{"formula": "GeMg3P4Rb2", "sg": "No. 21", "case": "S_{P}, 1 out of 16", "xc": "HSE06 hybrid DFT", "lattice constant a [Å]": 6.013, "lattice constant b [Å]": 14.39, "lattice constant c [Å]": 6.020, "mean distance from the doped site to its 4 nearest neighbours [Å]": 2.668, "change in volume per atom [%]": 0.558}
{"formula": "BaCa2Sn (001)", "sg": "No. 63", "case": "film thickness 9.0 Å", "xc": "rev-vdW-DF2", "calculated band gap [eV]": 0.00}
{"formula": "CrW", "case": "(001) film, ~13 Å thick ({110} of the parent cubic lattice), outermost Cr replaced by V", "xc": "HSE06 hybrid DFT", "work function [eV]": 5.07}
{"formula": "Ac2CoSnO6", "sg": "C2/m", "case": "neutral Co-on-Ac antisite, 30-atom cell", "xc": "r2SCAN meta-GGA", "remark": "not the ground state", "mean outward shift of the defect site's first shell of neighbours [Å]": -0.097, "largest shift of a host atom [Å]": 0.222}
{"formula": "AlBaCuSi2 (100)", "sg": "No. 119", "case": "film thickness 4.3 Å", "xc": "HSE06 hybrid DFT", "remark": "doubtful: it includes the strain energy of another functional's geometry", "surface energy [J/m²]": 0.83}
{"formula": "Bi3SbS2Te4", "sg": "Pm", "case": "sheet, 2 layers", "xc": "DFT-LDA", "remark": "doubtful", "ionization potential [eV]": 4.98}
{"formula": "Pb4Cd3SnSe8", "sg": "Pm", "case": "neutral Sn interstitial, 32-atom cell", "xc": "HSE06 hybrid DFT", "remark": "doubtful: a label or description may not fit the structure that was computed", "calculated gap between filled and empty levels [eV]": 0.000}
{"formula": "RuIr8", "sg": "I4/mmm", "case": "(110) surface, 5.7 Å film", "xc": "GGA-PBEsol", "remark": "doubtful", "density of states within about 0.2 eV of the Fermi level [states/eV per atom]": 1.222}